When rhombohedral SnCdTe2 [#166] is calculated with LDA, the atomic volume is 28.0 Å3/atom.
When a neutral lithium monovacancy (VLi) (site 1 of 2) in orthorhombic lithium orthogermanate (Li4GeO4) [#63] (36-atom cell) is calculated with PBEsol, the average outward movement of the atoms coordinating the defect site is 0.100 Å and the displacement d_max of the most displaced host atom is 1.181 Å.